Simulation summary

InAl3P3Sb (Pmm2), +2% uniaxial strain along [001], other dimensions held / rev-vdW-DF2 (remark: doubtful) / hole mass (harmonic mean over directions): 0.233 m_e